reaction [SnCl3(OH)(H2O)2](aq) ⇌ [SnCl3(OH)2(H2O)]⁻(aq) + H⁺(aq)
functional: r²SCAN-D4/SMD//B3LYP-D4 with 12 explicit outer waters
remark: the same calculation in ωB97M-V/SMD missed its lab check; the method's mean absolute error on like measurements is 2.6 log units
ionisation constant pKa at 25 °C: 4.0

substitutional Ti atom in the top layer of Cu(110)
functional: r²SCAN+rVV10 on rescaled rev-vdW-DF2 geometries
remark: the same calculation in rev-vdW-DF2 missed its lab check on pure metals
E_sub (Ti replacing Cu, solid Ti and Cu as references): 0.58 eV
solute segregation energy (zero at the corresponding site 3.7 Å deep, negative where this site is more stable): 0.26 eV

bare tetragonal SrTiO3(001), TiO2-ended, surface O atom (bonded to 2 Ti and 2 Sr; level with the surface's top heavy atom; one of 16 alike)
functional: r²SCAN+rVV10
remark: the real surface's full reconstruction is left out
minimum O–Ti bond length: 1.86 Å
distance from O to its farthest bonded Ti neighbor: 2.04 Å
minimum O–Sr bond length: 2.63 Å
distance from O to its farthest bonded Sr neighbor: 2.72 Å

aqueous Ga-As scission with H3PO4 as the etching species (Ga(OH)2(H2O)-AsH2 cluster for GaAs), 1 M etchant, 6 more waters treated explicitly, bond from the metal to the incoming group forms first
functional: LC-ωPBE-D3(BJ)/SMD//B3LYP-D4
remark: this method missed its lab check; in ωB97M-V/SMD it lies below a neighboring minimum, so is no barrier from that side; the vibrations don't confirm a saddle; includes the metal's uptake of water; the metal may hold too few waters
Gibbs free energy of TS3 (Ga-As bond cleavage) relative to the separated reactants at 25 °C: -23.9 kJ mol⁻¹

reaction Ti(N(CH3)2)3(Cp)* + H* → Ti(N(CH3)2)2(Cp)* + HN(CH3)2* on Al-terminated Al3Ti(110)
functional: rev-vdW-DF2
remark: this method puts whole depositions too far uphill
Δ_rE for separately adsorbed species: -1.39 eV

transition state for gas-phase oxidative addition of NH3 to MoCl4 to give MoH(NH2)Cl4, on the singlet potential energy surface
functional: ωB97X-D3(BJ)
breaking N–H bond length: 1.44 Å
Mayer bond index of the breaking N···H bond: 0.29
r(Mo–N) for the bond being formed: 1.99 Å
Mo–N Mayer bond order (forming bond): 0.99
r(Mo–H) for the bond being formed: 1.65 Å
Mo–H Mayer bond order (forming bond): 0.62

cleavage of the Si–Si bond in the Si cluster model Si(OH)3-SiH3 by aqueous HF2⁻, no further explicit waters, etchant at 1 mol/L, associative path
functional: r²SCAN-D4/SMD//B3LYP-D4
remark: this method missed its lab check; B3LYP-D4 and ωB97M-V disagree, so the saddle may be misplaced; with so few waters the separated reactants lie too high, so the etchant seems too reactive
ΔG‡(25 °C, largest rise from reactants or any earlier minimum): 51.6 kJ mol⁻¹
log₁₀(k_TST/s⁻¹) per bond (25 °C, [etchant] = 1 M): 3.7

SiI3CH3 adsorbed on Si-terminated hexagonal MoSi2(10-11)
functional: rev-vdW-DF2
remark: this method missed its lab check on binding energies
Gibbs free energy change on adsorption (harmonic) at 200 °C and 10 Pa: 0.65 eV
Gibbs free energy change on adsorption (harmonic) at 300 °C and 10 Pa: 0.92 eV
Gibbs free energy change on adsorption (harmonic) at 400 °C and 10 Pa: 1.18 eV

a-Si3N4 slab terminated by NH2 (4.3 nm⁻²) and NH (4.3 nm⁻²), MoCl5 adsorbed on a full inhibitor layer of butanoic acid (bound by nPrCOOH + NH2* → C4H7O2* + NH3; 4.3 per nm²), 1.16 nm² surface unit cell, gas-phase pressure of 10 Pa
functional: transition-state theory on r²SCAN+rVV10
remark: not checked against measurements; its electronic state is in doubt; one patch of a glass that a learned potential made; the slab has a lower form; with estimated vibrations
lg θ_eq for molecular adsorption at 400 °C, with no reactions considered: -8.6

F at the coincidence boundary between Ir (111) and TiN (001), solute at the most open of the Ir sites, 1.02 nm² of interface per solute, matching 16:11 surface unit cells, rotated 4.3°, TiN at 3.6% and 0.3% strain
functional: DFT (r2SCAN)
remark: not checked against measurements; an idealized interface, with no sites tried inside the TiN
segregation energy relative to a substitutional site in bulk Ir (negative = favorable segregation): -0.49 eV

IGZO (space group P2/m, monoclinic), magnesium substituting for zinc neighboring tungsten substituting for indium, q = +3 defect on the In lattice site with d(In–O) = 2.15–2.21 Å (×6), Ga/Zn row-ordered model
functional: DFT (r2SCAN)
atoms-in-molecules (AIM) charge of one oxygen atom 0.8 Å from the defect's center: -1.22 e
atoms-in-molecules (AIM) charge of one oxygen atom 2.1 Å from the defect's center: -1.35 e
average Bader charge of 2 O atoms 2.4 Å from the defect center: -1.27 e
atoms-in-molecules (AIM) charge of one oxygen atom 2.9 Å from the defect's center: -1.37 e
atoms-in-molecules (AIM) charge of one indium atom 2.9 Å from the defect's center: 1.94 e
average Bader charge of 2 O atoms 3.0 Å from the defect center: -1.19 e

zinc-blende BP (space group F-43m), Co on B's site
functional: DD-RSH-CAM
shortest Co–P separation, defect charge +1: 2.19 Å
Δr(Co) from the lattice site, q = +1: 0.01 Å
shortest Co–P separation, defect charge 0: 2.15 Å
Δr(Co) from the lattice site, q = 0: 0.01 Å
shortest Co–P separation, defect charge -1: 2.15 Å
Δr(Co) from the lattice site, q = -1: 0.00 Å